CHCHCHC(CH)CHC on Rh(111) / rev-vdW-DF2 / nearest surface Rh distance from adsorbate C 1.96 angstrom / d$_{max}$(C-C) within the adsorbate 1.49 angstrom